With DFT-r2SCAN, we obtain for Cu6Al5 in Cmmm a theoretical E_gap of 0.0 eV.
With r2SCAN+rVV10, we obtain for Ag2MgCl6 in P21/c, monoclinic a theoretical E_gap of 0.4 eV.
With DFT-HSE06, we obtain for NaSeBr4 in P-1, triclinic a theoretical E_gap of 0.8 eV.
Calculations on Fr2K5O2Cl3 in I4/mmm, tetragonal with DFT-HSE06 yield a theoretical E_gap of 2.2 eV.